Ga3PBiSb (P3m1); DFT (LDA); lowest optical phonon at the zone centre (negative if imaginary): 34.29 cm⁻¹
H-type La2Si2O7 (P-1), -1.5% uniaxial strain along [010]; DFT (PBEsol); lowest optical phonon at the zone centre (negative if imaginary): 50.02 cm⁻¹; mean electronic relative permittivity: 3.783; long-wavelength refractive index (mean over directions): 1.945 [measured: unstrained La2Si2O7 (phase not stated): refractive index = 1.752 (at 589 nm, least principal value)]